crystal & symmetry & system & method & remark & result \\
\hline
HfO2 & Pca21 & Ti on Hf's site next to interstitial H, charge 0, spin 1/2, about C1 symmetry, nucleus: Ti with 7 O at 2.08 to 2.34 Å and 1 H at 2.30 Å, part of the defect and with the most spin & PBEsol on HSE06 geometries & transition-metal guests' couplings missed their lab check; much of the isotropic part may be the PAW potential's error; the electron may be partly the host's own; the orbital term is left out, and may be large & isotropic ⁴⁷Ti hyperfine coupling a 35.2 MHz \\
ordered ZnSe$_{0.25}$S$_{0.75}$ & P-43m & point defect Li$_\text{Zn}$, alloy with ordered site occupancies & DFT (r2SCAN) & - & Bader charge of the Li atom (defect charge -1) 0.87 e \\
Li/Ta co-doped zinc-blende GaN (8.33% Li and 8.33% Ta, as fractions of cation sites) & - & fully relaxed, single Ga$_{40}$Li$_4$Ta$_4$N$_{48}$ SQS & DFT (r2SCAN) & not checked against measurements & lattice constant a 4.533 Å \\
otherwise hydrogen-terminated Si(001)-2×1 surface & - & reaction B(C2H5)2* → BH(C2H5)* + C2H4(g) (β-hydride elimination; the group's β H atom goes to the B atom that bore the alkyl) at the two atoms of one dimer (Si-B(C2H5)2 and Si-H), simulation box cross-sectional area: 2.36 nm2 & HSE06-D3(BJ)//r²SCAN+rVV10 & its k-points omit Γ, so the gap may be too wide & calculated gap of the thin slab with its surface states (before the step) 2.40 eV; highest occupied level of the slab (before the step, relative to vacuum) -5.45 eV; lowest unoccupied level of the slab (before the step, relative to vacuum) -3.05 eV; calculated gap of the thin slab with its surface states (after the step, with any gaseous product gone) 2.41 eV; highest occupied level of the slab (after the step, with any gaseous product gone, relative to vacuum) -5.53 eV; lowest unoccupied level of the slab (after the step, with any gaseous product gone, relative to vacuum) -3.12 eV \\
polar Pca2_1 ZrO$_2$(001) slab between two RuAl(110) electrodes held at the same potential & - & 8 cation planes thick, CsCl-type RuAl strained to fit the film, abrupt single-domain model, polarization counted from cubic fluorite, polarized from bottom to top, with one O moved from the film's outermost layer into the electrode at the bottom interface, one per 80 Å², neutral cell, planes counted from the interface that the polarization points away from & r²SCAN+rVV10 & not checked against measurements & density of states at the Fermi level in cation plane 7 0.0055 per eV per cation; density of states at the Fermi level in cation plane 8 0.10 per eV per cation \\
IrCl(CO)$_3$* dissociation into IrCl(CO)$_2$* and CO* on B-precovered Ir(111) (21.3 B/nm²) & - & slab area 1.03 × 10⁻¹⁴ cm² per cell & harmonic transition-state theory on RPBE//rev-vdW-DF2 & the barrier may be too high, as the path starts above the reactants' lowest state; the search may have missed a lower arrangement of the layer; may be too fast, as any rise to the separated fragments isn't counted & log10 of the reaction probability per collision from the gas (300 °C) -2.7 \\
monoclinic HfO2(001) between Ti3AlC(001) electrodes & - & Al atom (bonded to 1 O at 1.86 Å and 7 Ti at 2.79 to 3.07 Å; bonded to the added O; in the electrode's outer plane) at interstitial O (1.9 Å into the monoclinic HfO2(001) from the electrode's outer plane) in a stack & r²SCAN ΔSCF & atoms' shifts narrowly missed their lab check; one small model of the interface; the stack's own moments are left out; the frozen core made Al's shifts 12% off in test molecules & core-level Al 2p binding-energy shift (relative to the mean line inside the electrode without the defect) 0.80 eV \\
the reaction Ru(CH2CHCHCH2)(PhEt)* → Ru(cyclo[C(CHCH3)CHCHCHCHCH])(CH2CHCHCH2)* + H* on Ru(0001) precovered with 7.5 O per nm² & - & 1.59 nm² cell, PhEt: ethylbenzene & rev-vdW-DF2 & this method missed its lab check on clean surfaces' barriers; an adsorbate's ring lies on the surface, and has nearly left its metal; an adsorbed state may be short-lived & activation barrier from the adsorbed reactant 0.33 eV \\
gas-phase reaction Pt(CH$_3$)$_2$(cod) + TiCl$_4$ → Pt(CH$_3$)Cl(cod) + Ti(CH$_3$)Cl$_3$ & - & cod: 1,5-cyclooctadiene & ωB97M-V//ωB97X-D3(BJ) & not checked against measurements & reaction enthalpy at 298 K 26.0 kJ/mol; Gibbs energy of reaction at 100 °C and 1 bar 17.8 kJ/mol; Gibbs energy of reaction at 200 °C and 1 bar 15.6 kJ/mol; Gibbs energy of reaction at 300 °C and 1 bar 13.4 kJ/mol; Gibbs energy of reaction at 400 °C and 1 bar 11.1 kJ/mol \\
reaction Al(CH3)2Cl* → Al(CH3)Cl* + CH3* on Al/Ni-terminated NiAl(110) precovered with 3.0 (EtCp) per nm² & - & slab area 1.64 × 10⁻¹⁴ cm² per cell & rev-vdW-DF2 & this method missed its lab check on clean surfaces' barriers; it binds differently on the clean surface; the clean surface's cell may differ in width & energy of the transition state less that on the clean surface, both relative to the gas 1.49 eV \\
N replacing O near the interface of an amorphous Al$_2$O$_3$ layer on amorphous InGaZnO$_4$ & - & 1.8 Å deep in the a-InGaZnO$_4$ layer measured from interface 2, bonded to 2 In and 2 Zn & DFT (r2SCAN) & one site in one model; shallow levels aren't counted; includes a wider rearrangement of the stack; a more oxidized form may be more stable & stable charge with the Fermi level at the VBM of amorphous InGaZnO4 5 e; stable charge with the Fermi level at the CBM of amorphous InGaZnO4 -1 e \\
rutile-phase GeO$_2$ (space group P42/mnm) with 4.17% of the Ge atoms replaced by Sb (1.5×10²¹ cm⁻³) & - & periodic neutral impurities, r2SCAN lattice of the undoped host, spin-orbit coupling neglected & DFT (r2SCAN) & the same calculation in HSE06 missed its lab check & calculated change in the band gap (undoped host with as many electrons in jellium) 0.002 eV; rise of the absorption edge (undoped host with as many electrons in jellium) 1.526 eV; optical effective mass (undoped host with as many electrons in jellium) 0.491 m_e; unscreened plasma energy (undoped host with as many electrons in jellium) 2.05 eV \\